DFT results

Calculations on the reaction Ta-N + CH3OH → Ta-OCH3 + H-N of one molecule with one Ta-N bond in amorphous Ta3N5 (at one 1.98 Å bond picked for a low transition state, with the attacked Ta bonded to 5 N, and the leaving N to 3 Ta at angles of 95° and 159° to the bond, before the molecule comes) with r2SCAN+rVV10 (remark: a learned potential made the glass) yield a Bader charge of the attacked Ta of 2.49 e and a Bader charge of the leaving N of -1.54 e.
With r2SCAN+rVV10, we obtain for the reaction Ta-O + CH3OH → Ta-OCH3 + H-O of one molecule with one Ta-O bond in Ta2O5 with an amorphous structure (at one 1.97 Å bond picked for a low transition state and for a low product, with the attacked Ta bonded to 6 O, and the leaving O to 2 Ta at an angle of 171° to the bond, at the transition state) (remark: a learned potential made the glass; other bonds change too; the attacked bond doesn't fully break) a Bader charge of the attacked Ta of 2.93 e, a Bader charge of the leaving O of -1.26 e, a Bader charge of the molecule's O of -1.22 e and a Bader charge of the transferred H of 0.62 e.